Simulation summary

Task: estimate the HSE06 hybrid DFT result for MnSe2O5(001) surface (space group C2/c) (slab thickness = 10.2 Å).
Answer: surface formation energy 0.16 J m-2

Q: What does vdW-DF3-opt1 give for a slab cut parallel to the (100) plane of intermetallic ZrPd2Cu (~8 Å thick ({110} of the parent tetragonal lattice), outermost Cu replaced by Au)?
A: The work function φ is 4.54 eV.

Task: estimate the DFT (PBEsol) result for a (101) slab of sodium palladium hydride (Na2PdH4) (space group I4/mmm) (slab thickness = 12.3 Å).
Answer: calculated VBM–CBM gap 2.44 eV

Q: What does MVS give for a (010) slab of magnesium mercury selenide (Mg2HgSe3) (space group Cc) (slab thickness = 19.1 Å)?
A: The ionization potential (IP) is 6.63 eV.

Task: estimate the HSE06+D3(BJ) result for TaHfSe3Te (space group P3m1).
Answer: density of states within about 0.4 eV of the Fermi energy 0.311 states/eV per atom

Q: What does HSE06 hybrid DFT give for Ga substituting for Si (next to 8 Mo and 2 Si) in Mo5Si3 (space group C2/c) (1 in 12)?
A: The substitutional energy is 0.76 eV.

Q: What does r2SCAN meta-GGA give for a free-standing 2D crystal of SnSSe (space group P2/m) (1L)?
A: The ionization potential (IP) is 6.49 eV.

Q: What does HSE06 hybrid DFT give for strontium zirconium tin oxide (Sr2ZrSnO6) (space group P21/c)?
A: The minimum distance between any two atoms is 2.059 angstrom.